Calculated properties

Formula & Symmetry & Method & Remark & Elastic constant C11 [GPa] & Elastic constant C12 [GPa] & Elastic constant C13 [GPa] & Elastic constant C33 [GPa] & Elastic constant C44 [GPa] \\
\hline
tetragonal Na2Zn2BiAs & No. 115 & SevenNet-l3i5 (machine-learned potential) & doubtful: the cell is unstable against strain in DFT & 29.73 & 27.06 & 19.30 & 47.12 & -8.62 \\